{"formula": "monoclinic hafnium oxide", "case": "rhodium atom occupying a hafnium lattice site, net spin 0 μB at charge -1 and 1 μB at charge -2", "xc": "HISS", "remark": "the carrier changes its orbital on the way; such barriers missed their lab check, and real ones can be far lower", "Marcus barrier for electron capture in charge state -1 [eV]": 0.03}
{"formula": "silicon (Si)", "case": "iridium interstitial defect, net spin 0 μB at charge +1 and 1 μB at charge 0", "xc": "DD-r2SCAN", "remark": "the spin is unsure; such barriers missed their lab check, and real ones can be far lower", "Marcus barrier for electron capture in charge state +1 [eV]": 1.67, "Marcus barrier for valence-band hole capture by the 0 charge state [eV]": 0.06}